Computed values

| crystal | case | functional | remark | initial-state Se 3d binding-energy shift from the perfect crystal (mean over 6 atoms 2.6 Å from the defect's centre) [eV] | initial-state W 4f binding-energy shift from the perfect crystal (mean over 6 atoms 3.3 Å from the defect's centre) [eV] | initial-state Se 3d binding-energy shift from the perfect crystal (mean over 3 atoms 4.1 Å from the defect's centre) [eV] |
|---|---|---|---|---|---|---|
| 2H-WSe2 | Nb_{W}, 2H polytype, at the measured lattice, charge -1 | r2SCAN | such values missed their lab check, which had only other elements | -0.64 | -0.44 | -0.35 |